Computed values

bond-breaking step RuF₅* → RuF₄* + F* on aluminum-precovered ruthenium (0001), 13.8 Al nm⁻², 1.02 nm² cell
functional: rev-vdW-DF2
remark: this method missed its lab check on clean surfaces' barriers; an adsorbed state may be short-lived; it may split as it lands; further bonds break past the saddle
Ea from the adsorbed reactant: 0.04 eV

bilayer MgBr₂ (parallel, AbC BcA stacking), sites lettered from the bottom, anions in capitals
functional: rev-vdW-DF2
remark: not checked against measurements
valence band edge referenced to the upper vacuum level: -7.486 eV
CBM vs. vacuum (top surface): -2.943 eV

Ta₃B₄ in Immm, orthorhombic
functional: r2SCAN + spin-orbit coupling
remark: not checked against measurements
specific Sharvin conductance, (001) plane: 0.581 ×10¹⁵ S/m²
specific Sharvin conductance, (100) plane: 0.750 ×10¹⁵ S/m²
specific Sharvin conductance, (010) plane: 0.676 ×10¹⁵ S/m²
specific Sharvin conductance, (110) plane: 0.683 ×10¹⁵ S/m²
specific Sharvin conductance, (101) plane: 0.744 ×10¹⁵ S/m²
specific Sharvin conductance, (011) plane: 0.671 ×10¹⁵ S/m²

bare Rh(111), band of the Rh-C stretch of CH3 bonded to Al and Rh (one mode per cell) at the reacting site before the step Cl* + AlMe2* → AlMe2Cl (earlier: AlMe2Cl monomer dissociates at its bond to Cl), 1.0 nm² cell
functional: DFT (PBEsol)
remark: such values missed their lab check in r2SCAN+rVV10
vibrational frequency in the harmonic approximation: 444 1/cm

VN in P-6m2, Cl trapped at a vacancy of V, Cl next to 6 N and 3 V, including the vacancy's formation, Cl taken from Cl2 gas, removed V referred to the pure element
functional: r2SCAN+rVV10 on rescaled r2SCAN geometries
remark: not checked against measurements
solution energy without ZPE correction: 9.55 eV
energy of solution corrected for zero-point vibrations using r2SCAN frequencies: 9.58 eV

AlN in F4̄3m, cubic, in shear on (111) along [-1-12], other stresses relaxed
functional: DFT (r2SCAN)
remark: on a k-mesh that may miss the band edges
theoretical bandgap under a shear strain of 0%: 3.93 eV
theoretical bandgap under a shear strain of 1.4%: 3.88 eV
theoretical bandgap under a shear strain of 3.5%: 3.80 eV
theoretical bandgap under a shear strain of 7%: 3.64 eV
theoretical bandgap under a shear strain of 10.5%: 3.48 eV
theoretical bandgap under a shear strain of 14%: 3.30 eV

O vacancy with added 2 H near the interface of Hf0.5Zr0.5O2/SiO2 on Si(001), 0.1 Å into the amorphous Hf0.5Zr0.5O2 from interface 2, the first interface of SiO2 with Hf0.5Zr0.5O2
functional: HISS
remark: one site in one model; includes a wider rearrangement of the stack; not checked against measurements
binding energy against dissociation into 2 free H atoms (positive = bound), with charge 0 conserved: 5.83 eV
binding energy of 2 H atoms with respect to free atoms, positive for bound, Fermi level at the Si conduction-band edge: 5.83 eV

rutile GeO2 in P42/mnm, Rh on Ge's site, charge 0, spin 1/2, about D2h symmetry, nucleus: O with 3 Ge at 1.88 to 1.91 Å, 3.93 Å from the atom with the most spin, mean of 8 alike
functional: r2SCAN on HSE06 geometries
¹⁷O quadrupolar coupling constant CQ: 7.81 MHz
spin density integrated over the atom's Voronoi cell: 0.003 electrons

alpha-Al₂O₃ in R3̄c, rhombohedral, aluminum-site beryllium, charge +1, spin 1, about C1 symmetry, nucleus: O with 3 Al at 1.81 to 1.86 Å, 2.63 Å from the atom with the most spin
functional: r2SCAN on HSE06 geometries
remark: in a test radical the isotropic part was over 25% off the all-electron value
isotropic ¹⁷O hyperfine constant A_iso: -7.56 MHz
¹⁷O dipolar hyperfine coupling T (A∥ = a_iso + 2T): -5.75 MHz

fourth intermediate in the aqueous cleavage of the Si-N bond of Si(NH2)2(OH)-NHSiH3 (a cluster model of silicon nitride) by OH⁻, 4 further explicit waters, etchant at 1 mol/L, associative path; at this point: adduct
functional: ωB97M-V/SMD//B3LYP-D4
Wiberg index of the scissile Si–N bond to the leaving group: 0.39
IAO net charge q(Si) of the central atom: 1.75 e
intrinsic atomic orbital (IAO) charge of the departing nitrogen: -0.96 e

monoclinic HfO₂, complex formed by oxygen-site carbon and hafnium-site yttrium, charge +2, spin 1/2, on the O site with 3 Hf at a mean 2.08 Å, about C1 symmetry
functional: hybrid DFT (HSE06)
total spin population on the C atoms: 0.54 electrons
total spin population on the Hf atoms: 0.17 electrons
total spin population on the O atoms: 0.29 electrons
total spin population on the Y atoms: 0.00 electrons

beta-Si₃N₄ in P6₃/m, hexagonal, complex formed by silicon-site carbon and a nitrogen-site vacancy, on the N site with 3 Si neighbours at a mean 1.73 Å, net spin 0 μB at charge +1 and 1 μB at charge 0
functional: DD-r2SCAN
remark: such values missed their lab check
luminescence band width at 0 K for capture of an electron by the defect with charge +1: 0.57 eV
luminescence band width at 0 K for capture of a hole by the defect with charge 0: 0.81 eV

O-covered Ta(110) at a coverage of 1.1 O atoms/nm², starting from the clean surface, removal of one surface atom as Ta(g), 0.92 nm² cell
functional: RPBE//r2SCAN+rVV10
remark: not checked against measurements; an upper bound
E_removal (easiest site found, any ligands from the surface): 8.35 eV

Ir in Fm-3m, solute W on the (111) surface, unreconstructed, with the B step (close-packed, with a triangular microfacet), on the vicinal (332) surface with terraces 12.5 Å wide, one W per 8.1 Å of step, with W in place of a top-layer Ir atom at the step's foot
functional: r2SCAN+rVV10 on rescaled PBEsol geometries
W site moment, m(W): 0.0 μ_B

AlNi₃ in Pm3̄m, cubic, N bound to the Ni vacancy
functional: r2SCAN+rVV10 on rescaled r2SCAN geometries
remark: not checked against measurements; run without spin, though r2SCAN would give the crystal moments
log₁₀ cv for 50% N trapping at 100 °C (cv in vacancies per host atom): -7.2
log₁₀ cv for 50% N trapping at 400 °C (cv in vacancies per host atom): -4.4
log₁₀ cv for 50% N trapping at 800 °C (cv in vacancies per host atom): -3.1

SiH₃SiH₂SiH₂ on Co/Si-terminated CoSi(100) with 3.2 Me-amd nm⁻² preadsorbed, 1.56 nm² cell, Me-amd: N,N'-dimethylacetamidinate
functional: r2SCAN+rVV10//rev-vdW-DF2
remark: the same calculation in rev-vdW-DF2 missed its lab check on clean surfaces; the layer has a lower arrangement that the search missed; the slab's lower magnetic state isn't used
energy of formation from SiH₄(g) and H₂(g): -0.81 eV

RhSi in Pnma, orthorhombic, vacancy-mediated potassium diffusion, on Si's site, paired with a vacancy of Si, axes b < a < c
functional: optB86b-vdW on r2SCAN geometries
remark: not checked against measurements; activation energies built on it missed their lab check
energy barrier for migration parallel to [010]: 2.22 eV
upper-bound activation energy for migration in three dimensions: 2.92 eV
highest transition-state energy among the impurity hops, referenced to the ground-state impurity–vacancy complex: 2.22 eV

clean W(110), C atom (bonded to 3 H and C) of intact adsorbed BuSH, coverage 0.88 per nm²
functional: r2SCAN on r2SCAN+rVV10 geometries
remark: at best metastable, as a reacted form is lower
C Bader charge (ground state): 0.03 e

amorphous In-Ga-Zn oxide (In:Ga:Zn = 2:1:2), In atom (bonded to 4 O at 2.00 to 2.10 Å) (the lower in coupling of 2 such), defect-free, quenched sample 6
functional: DFT (r2SCAN)
remark: such values missed their lab check, which had only other elements; a learned potential made the glass
¹¹⁵In quadrupolar coupling constant C_Q: -245 MHz
η (EFG): 0.84

reaction Co(acac)2* + H* → Co(acac)* + Hacac* on Co/Si-terminated CoSi2(110), Hacac: acetylacetone (enol), acac: acetylacetonate
functional: harmonic transition-state theory on r2SCAN+rVV10//rev-vdW-DF2
remark: the same calculation in rev-vdW-DF2 missed its lab check on barriers; a lower path, on which other bonds change too, may exist; only an estimate, as no saddle converged
base-10 logarithm of the per-site forward rate constant in s⁻¹ at 200 °C and unit coverages: -10.4
base-10 logarithm of the per-site forward rate constant in s⁻¹ at 300 °C and unit coverages: -6.2
base-10 logarithm of the per-site forward rate constant in s⁻¹ at 400 °C and unit coverages: -3.3
log10 of the reverse rate constant in s⁻¹ at 300 °C, per site at unit coverages: -12.8

intermediate of the gas-phase oxidative addition Ir(hfac)(CO) + CH4 → IrH(hfac)(CH3)(CO), singlet, with both the old and the new bonds; hfac: hexafluoroacetylacetonate
functional: PBE0-D3(BJ)//ωB97X-D3(BJ)
remark: not checked against measurements
enthalpy minus the summed enthalpies of the isolated reactants, all at 298 K: -97.2 kJ mol⁻¹

unsupported (101̄0) nanosheet of 6 cation layers taken from the wurtzite polymorph of GaN (P6_3mc), 2×1 cell, bare, doped with 1 Sc for Ga per 33 Å² cell, dopants in the outermost cation layer
functional: one-shot HSE06 on r2SCAN+rVV10 orbitals and geometries
remark: not checked against measurements
solution energy (taking up rock-salt ScN and giving off wurtzite GaN): 0.703 eV per Sc

amorphous In-Ga-Zn-O (In:Ga:Zn = 5:1:6), O atom (bonded to 1 In and 2 Zn; 3.83 Å from the defect) at an O vacancy holding one H (charge -1; as H on metal; the missing O was bonded to 4 In; nearest metals In at 1.5 Å, In at 2.1 Å, In at 2.2 Å, In at 2.5 Å and Zn at 3.7 Å)
functional: DFT (r2SCAN)
remark: such values missed their lab check; a learned potential made the glass; it may ionize in a larger cell; metals trap two of the electrons, and in HSE06 such forms are almost never as stable as charge +1
C_Q (e²qQ/h) of ¹⁷O: 4.18 MHz
η (EFG): 0.26

C in Fd3̄m, cubic, complex formed by a germanium substitutional and a nitrogen substitutional, charge 0, spin 1/2, about Cs symmetry, nucleus: C with 3 C at 1.49 Å, with the most spin
functional: r2SCAN on HSE06 geometries
remark: in a test radical the isotropic part was over 25% off the all-electron value
A_iso(¹³C): 218 MHz
¹³C anisotropic hyperfine parameter b (A∥ = a + 2b): 70.7 MHz

amorphous Ga-Zn-O with Ga:Zn = 1:1, Ga atom (bonded to 4 O; 3.49 Å from the defect) at an O vacancy holding one H (charge -1; as H on metal; the missing O was bonded to 2 Ga and 1 Zn; nearest metals Ga at 1.9 Å, Zn at 2.1 Å, Ga at 2.6 Å, Zn at 3.0 Å and Zn at 3.1 Å)
functional: LAK on r2SCAN geometries
remark: such values missed their lab check; a learned potential made the glass; metals trap two of the electrons
nuclear quadrupole coupling constant C_Q of ⁷¹Ga: 16.8 MHz

the reaction AlH(CH3)2* → Al(CH3)2* + H* on Al-terminated Al3Ta(110) precovered with 3.6 N(CH3)2 per nm², 1.4 nm² cell
functional: optB88-vdW//rev-vdW-DF2
remark: the same calculation in rev-vdW-DF2 missed its lab check on clean surfaces' barriers; the layer rearranges into a higher form than its reference, and a lower one may exist
activation barrier for the back reaction starting from separately adsorbed products: 0.74 eV

gas-phase ligand exchange between AlF₃ and SiH(CH₃)₃ to form AlHF₂ and SiF(CH₃)₃
functional: ωB97X-D3(BJ)
entropy change from separated reactants to the transition state on the singlet potential energy surface at 298 K and 1 bar: -158.9 J/(mol K)
zero-point vibrational energy contribution to the enthalpy of activation from separated reactants along the singlet path: 4.3 kJ mol⁻¹

amorphous In-Ga oxide (In:Ga = 2:1), In atom (with a share of the trapped electrons; neighbours O at 2.11, 2.13, 2.24 and 2.34 Å; nearest metal Ga at 2.64 Å; 2.55 Å from the defect) at interstitial H (charge -1; as a hydroxyl; nearest metals In at 2.5 Å, Ga at 2.6 Å, In at 2.6 Å, In at 2.7 Å and In at 3.3 Å)
functional: HSE06 ΔSCF on r2SCAN geometries
remark: not checked against measurements; a learned potential made the glass; metals trap two of the electrons, and in HSE06 such forms are almost never as stable as charge +1; without the cell's charged background, about 0.2 eV higher per unit of positive charge
indium 3d core-level binding energy minus its mean value in the film without defects: -0.51 eV

GaN capped with Si₃N₄ on its polar surfaces, Si atom (bonded to 4 N at 1.70 to 1.87 Å; 3.1 Å from the defect's centre; 2.3 Å into the amorphous Si3N4 from the interface at the Ga face (0001) of GaN) at an N dangling bond (backed by two Si) (charge +1; 3.6 Å into the amorphous Si3N4 from the interface at the Ga face (0001) of GaN) in a stack
functional: PBEsol ΔSCF on HSE06 geometries
remark: atoms' shifts narrowly missed their lab check; one small model of the interface; the frozen core made Si's shifts 12% too large in test molecules
Si 2p BE shift (reference: mean peak position inside the amorphous Si₃N₄, defect absent): 0.50 eV
Si 2p ΔBE (initial-state part, ref. mean BE inside a-Si₃N₄ without the defect): 0.54 eV
core-hole relaxation contribution to the Si 2p chemical shift vs. the defect-free a-Si₃N₄ interior average: -0.04 eV

H-passivated Si(100)-2×1 surface made up of H–Si–Si–H dimers, band of the Si-H stretch of SiH bonded to three Si (the lower in wavenumber of 2 such; 3 modes per cell) at the reacting site after the step Si-H* + Hf(MeCp)2Me(OMe) → Si-Hf(MeCp)2(OMe)* + CH4, 1.2 nm² cell
functional: DFT (PBEsol)
remark: not checked against measurements; the product may have lower forms; rough, from few k-points
infrared intensity per cell, sum of the two in-plane polarizations: 94 km/mol

amorphous In-Zn oxide (In:Zn = 1:3), O atom (neighbours Zn at 1.89 Å (which has 4 O), Zn at 1.95 Å (4 O), In at 2.09 Å (5 O), Zn at 2.10 Å (5 O)), defect-free, quenched sample 7, 1 eV broadening, energy scale calibrated to ZnO's measured peak
functional: LAK with a full core hole on r2SCAN geometries
remark: such values missed their lab check; a learned potential made the glass
O K-edge absorption onset at a cross section of 0.25 Mb: 531.49 eV
E_centroid (O K-edge XAS, 528–548 eV): 538.90 eV
photon energy of the 1st of 3 absorption maxima at the oxygen K edge: 537.2 eV
O K-edge absorption peak energy (2nd of 3 peaks): 541.9 eV
O K-edge absorption peak energy (3rd of 3 peaks): 546.8 eV

acetic acid-induced Al–O scission in Al(OH)₂(H₂O)-OAl(OH)₂(H₂O) (a cluster mimicking Al₂O₃) in aqueous medium, 3 further explicit waters, etchant at 1 mol/L, a path on which the metal first binds the new group
functional: PBE0-D3(BJ)/SMD//B3LYP-D4
remark: this method missed its lab check; includes the metal's uptake of water; the metal may hold too few waters; forms with a further bridge, which can be much lower, were left out
ΔG of the reactant complex vs. separated reactants (25 °C): -21.3 kJ mol⁻¹
Gibbs free energy of the first transition state (Al-O bond formation) relative to the separated reactants at 25 °C: 4.7 kJ mol⁻¹
G_rel of the product complex (25 °C, reference: infinitely separated reactants): -22.4 kJ mol⁻¹